BaP2TeS8 in R-3, No. 148 by HSE06 -> theoretical least direct gap 1.98 eV, theoretical band gap with spin-orbit coupling 1.71 eV, theoretical least direct gap with spin-orbit coupling 1.87 eV
AgPtAuF6 in P-31c by HSE06 -> theoretical least direct gap 2.68 eV, theoretical band gap with spin-orbit coupling 2.31 eV, theoretical least direct gap with spin-orbit coupling 2.31 eV
CsCuAlF6 (cesium copper aluminum fluoride) in Imma, No. 74 by HSE06 -> theoretical least direct gap 4.69 eV
ScNpO4 (scandium neptunium oxide) in Cmmm, No. 65 by HSE06 -> theoretical least direct gap 3.27 eV